Computed values

According to r²SCAN, LaK₃F₆ (P3̄m1) has an E_form of -3.52 eV/atom. At the r²SCAN+rVV10 level, AuRb₂CsBr₄ (I4/mmm) shows an E_form of -1.41 eV/atom. According to r²SCAN+rVV10, ZnTl₄Rb₄Te₅ (I4̄) has an E_form of -0.68 eV/atom. At the PBE level, CsCl-type CoSc shows an E_form of -0.36 eV/atom. At the r²SCAN level, NiFeB₂ (Pmmn) shows an E_form of -0.26 eV/atom. At the r²SCAN+rVV10 level, AcLuCl₆ (Pmma) shows an E_form of -2.70 eV/atom. At the r²SCAN+rVV10 level, FeLa₆NaI₁₂ (R3̄) shows an E_form of -1.49 eV/atom. At the r²SCAN level, RuCoSr₂O₆ (C2/m) shows an E_form of -2.08 eV/atom.